Simulation summary

Task: estimate the PBEsol on HSE06 geometries result for interstitial H (charge +1; 8.3 Å into the Si from the interface; nearest its centre are H at 0.0 Å, Si at 1.6 Å and Si at 1.6 Å) in a stack of SiO2 on Si(001) (model 3) (remark: atoms' shifts narrowly missed their lab check; one small model of the interface).
Answer: defect-induced Si 2p XPS binding energy shift in the initial-state approximation, averaged over 2 atoms located 1.6 Å from the center of the defect 0.94 eV, initial-state Si 2p binding energy shift due to the defect, for a single atom 2.9 Å from the defect centre 0.36 eV, initial-state Si 2p binding energy shift due to the defect, for a single atom 3.0 Å from the defect centre 0.36 eV, defect-induced Si 2p XPS binding energy shift in the initial-state approximation, averaged over 2 atoms located 3.1 Å from the center of the defect 0.34 eV, defect-induced Si 2p XPS binding energy shift in the initial-state approximation, averaged over 2 atoms located 3.2 Å from the center of the defect 0.39 eV and defect-induced Si 2p XPS binding energy shift in the initial-state approximation, averaged over 3 atoms located 3.8 Å from the center of the defect 0.31 eV

Q: What does PBEsol on HSE06 geometries give for interstitial H (charge -1; 7.4 Å into the Si from the Si/SiO2 interface at the channel's lower face; nearest its centre are H at 0.0 Å, Si at 1.7 Å and Si at 2.4 Å) in a stack of HfO₂/SiO₂ bilayer on (001) silicon (remark: atoms' shifts narrowly missed their lab check; one small model of the interface)?
A: The initial-state Si 2p binding energy shift due to the defect, for a single atom 1.7 Å from the defect centre is -0.40 eV, the initial-state Si 2p binding energy shift due to the defect, for a single atom 2.4 Å from the defect centre is -0.31 eV, the defect-induced Si 2p XPS binding energy shift in the initial-state approximation, averaged over 2 atoms located 2.5 Å from the center of the defect is -0.28 eV, the initial-state Si 2p binding energy shift due to the defect, for a single atom 2.6 Å from the defect centre is -0.40 eV, the defect-induced Si 2p XPS binding energy shift in the initial-state approximation, averaged over 2 atoms located 2.7 Å from the center of the defect is -0.34 eV and the initial-state Si 2p binding energy shift due to the defect, for a single atom 2.8 Å from the defect centre is -0.22 eV.

Q: What does PBEsol on HSE06 geometries give for interstitial H (charge -1; 1.7 Å into the amorphous SiO2 from the interface at the C face (000-1) of 4H-SiC; nearest its centre are H at 0.0 Å, Si at 1.5 Å and H at 2.3 Å) in a stack of SiO₂/4H-SiC (polar faces) (remark: atoms' shifts narrowly missed their lab check; one small model of the interface; atoms move off their sites)?
A: The initial-state Si 2p binding energy shift due to the defect, for a single atom 1.5 Å from the defect centre is -1.33 eV, the initial-state O 1s binding energy shift due to the defect, for a single atom 2.3 Å from the defect centre is -1.51 eV, the initial-state O 1s binding energy shift due to the defect, for a single atom 2.4 Å from the defect centre is -0.94 eV, the defect-induced initial-state O 1s binding-energy shift for one atom 2.5 Å from the defect center (lower-valued of 2 site types at that distance) is -0.38 eV, the defect-induced O 1s XPS binding energy shift in the initial-state approximation for the one atom of the higher-valued of 2 types located 2.5 Å from the center of the defect is -0.31 eV and the initial-state Si 2p binding energy shift due to the defect, for a single atom 2.6 Å from the defect centre is -0.81 eV.

Q: What does PBEsol on HSE06 geometries give for an O vacancy (charge 0; 2.2 Å into the amorphous SiO2 from the Si0.75Ge0.25/SiO2 interface at the channel's upper face; nearest its centre are Si at 1.2 Å, Si at 1.4 Å and O at 2.2 Å) in a stack of HfO₂/SiO₂ on Si₀.₇₅Ge₀.₂₅(001) pseudomorphically strained to Si (remark: atoms' shifts narrowly missed their lab check; one small model of the interface; the alloy is an ordered stand-in)?
A: The defect-induced Si 2p XPS binding energy shift in the initial-state approximation, averaged over 2 atoms located 3.8 Å from the center of the defect is 0.06 eV and the initial-state O 1s binding energy shift due to the defect, for a single atom 3.9 Å from the defect centre is 0.00 eV.